compound, symmetry, theory, R(450 nm) [%], R(550 nm) [%], R(633 nm) [%], R(650 nm) [%]
Li5Pd6Ge, Cmmm, r²SCAN, 57, 62, 64, 66
LaScCo4B4, P4/mmm, r²SCAN, 45, 52, 55, 56
Y4CSe3, Cmmm, r²SCAN, 22, 24, 24, 25
La3Rh7Ir2, R-3m, r²SCAN, 58, 62, 65, 66
Mg4In2Ga, Immm, r²SCAN, 83, 80, 79, 79
ZrMoAl, Amm2, r²SCAN, 56, 57, 61, 61
Ba2AuSn2, C2/m, r²SCAN, 41, 46, 44, 44
CaEuPb2, P4/mmm, r²SCAN, 45, 54, 62, 63
HfSn2, Cmcm, r²SCAN, 55, 55, 56, 56
Sc3AuAl3Si2, P-62m, r²SCAN, 54, 56, 48, 48
BaPdGa4, Pmma, r²SCAN, 62, 59, 55, 56
LaNi2SnN, Cmcm, r²SCAN, 41, 46, 48, 50
V3Ir4Al8, Pm-3m, r²SCAN, 42, 42, 48, 49
La2Pd4InGe3, P-4m2, r²SCAN, 39, 52, 52, 53
Sc3AgGa2, P4/mmm, r²SCAN, 50, 56, 59, 59
Sc2CuGa2, C2/m, r²SCAN, 42, 46, 52, 53
RhGa2, Pnma, r²SCAN, 50, 47, 48, 48
WNi9Ge2, P4/mmm, r²SCAN, 57, 59, 65, 66
HfFe4Ag, F-43m, r²SCAN, 51, 57, 60, 61
Pt2ZrGe, Cmcm, r²SCAN, 50, 54, 52, 52
Au5GeSb4, I4/mmm, r²SCAN, 81, 78, 80, 80
Ca2CoO4, Immm, r2SCAN+U, 22, 25, 26, 25
MgPd12Ga3, P4/mmm, r²SCAN, 62, 64, 60, 60
Sc4CuZn, P4/mmm, r²SCAN, 44, 52, 49, 48